Mg5ZnO6 (R32), neutral Mg antisite on the Zn site (Mg(Zn)), supercell of 48 atoms / DFT-LDA / theoretical widest gap near the Fermi level 2.856 eV / theoretical gap between filled and empty levels 2.856 eV
HfTa3V4C8 (Pm), neutral C vacancy (Vac(C)) (site 7 of 8), relative to the pure elements, supercell of 32 atoms / r2SCAN+SOC (remark: doubtful: it includes the strain energy of another functional's geometry) / formation energy 0.35 eV
Ru4Pt(10-10) surface (P63/mmc), 4.7 Å thick / PET-OMAD-S (machine-learned potential) / surface energy 2.69 J/m²
YMnC2(11-20) surface (P63/mmc), 5.0 Å thick / r2SCAN meta-GGA (remark: doubtful: the cells may differ in a second way, such as a distortion that only some of them made, so their differences needn't come from the stated change) / work function 2.58 eV
Ti10Al3Sb3 (P-62m), neutral Sb antisite on the Al site (Sb(Al)), supercell of 32 atoms / HSE06 hybrid DFT / density of states within about 0.4 eV of the Fermi level 0.517 states/eV per atom
Ca3Hf2TaN6 (C2/m), (100) surface, 20.8 Å film / r2SCAN meta-GGA / mean distance to the nearest neighbour 2.223 Å / distance between the film's outermost nuclei 18.80 Å / shortest distance between two atoms 2.067 Å
MoRu7 (P-6m2) / MVS / density of states within about 0.2 eV of the Fermi level 0.888 states/eV per atom
ordered ZnS0.5Te0.5 (P3m1), neutral Zn vacancy (V(Zn)) (site 4 of 8), supercell of 48 atoms / r2SCAN meta-GGA (remark: doubtful) / net spin moment of the cell 0.408 μB / largest spin moment on one atom 0.063 μB
Mn3Pd4Zn (I4/mmm), substitutional Ga impurity at the Zn site (Ga(Zn)), 1-in-4 replacement / r2SCAN+rVV10 / density of states within about 0.4 eV of the Fermi level 0.305 states/eV per atom / spin polarisation near the Fermi level 2.68 % / net spin moment of the cell 0.159 μB / largest spin moment on one atom 4.237 μB
Nb2Ir9Rh (P4/mmm), neutral Ir vacancy (V(Ir)) (site 4 of 4), relative to the pure elements, supercell of 48 atoms / MACE-MPA-0 (machine-learned potential) / formation energy 2.28 eV
NbRhPt3, (001)-oriented slab, t_film ≈ 8 Å, surface ∥ parent {110}_tet / r2SCAN meta-GGA / work function 4.99 eV
LiO3 (Imm2), (010) surface, 12.4 Å film / HISS / theoretical band gap 0.00 eV
Ca2Pt2Cd (Immm), (010) surface, 5.8 Å film / HSE06 hybrid DFT (remark: doubtful: it includes the strain energy of another functional's geometry) / surface energy 1.00 J/m²
CaMg4Ag2 (P42/mnm), neutral Mg vacancy (V(Mg)), relative to the pure elements, supercell of 28 atoms / HSE06 hybrid DFT (remark: doubtful: it includes the strain energy of another functional's geometry) / formation energy 1.17 eV
orthorhombic palladium monogermanide(110) surface, 6.1 Å thick / HSE06 hybrid DFT / theoretical band gap 0.00 eV
ordered PtS1.5Te0.5 (Pm) / r2SCAN+D3(BJ) / density of states within about 0.4 eV of the Fermi level 0.153 states/eV per atom
trirutile nickel tantalate(001) surface, 4.5 Å thick / PET-OMat-S (machine-learned potential) / surface energy 2.61 J/m²
K2PdF3Cl (Amm2), neutral Cl vacancy (V(Cl)), supercell of 28 atoms / r2SCAN meta-GGA / mean outward shift of the defect site's first shell of neighbours -0.020 Å / largest shift of a host atom 0.291 Å
WSi5C6 (P2) / r2SCAN meta-GGA / lattice constant a 4.423 Å / lattice constant b 4.440 Å / lattice constant c 7.029 Å
Sc3FeGa3Sn2(10-10) surface (P-62m), 18.0 Å thick / r2SCAN meta-GGA / surface energy 1.04 J/m²
tribarium tungstate (Ba3WO6) (P21/c), substitutional N impurity at the O site (N(O)) (site 1 of 3), 8.33% N doping / r2SCAN50 / theoretical widest gap near the Fermi level 5.917 eV / theoretical gap between filled and empty levels 5.917 eV / net spin moment of the cell 1 μB / largest spin moment on one atom 0.611 μB
Ga2Sn2Bi (P4/mbm) / r2SCAN meta-GGA / lattice constant a 8.697 Å / lattice constant c 3.321 Å / density 7.746 g/cm³ / mean distance to the nearest neighbour 3.077 Å / shortest distance between two atoms 3.033 Å
In6N5As (P31m), neutral As interstitial (As(i)), supercell of 36 atoms / HSE06 hybrid DFT / theoretical widest gap near the Fermi level 0.376 eV / theoretical gap between filled and empty levels 0.000 eV
TiNiCo2Al10 (I4/mmm) / EAM (force field) (remark: doubtful: it relaxed to a cell whose proportions differ from the given one's by over 8%) / bulk modulus 87 GPa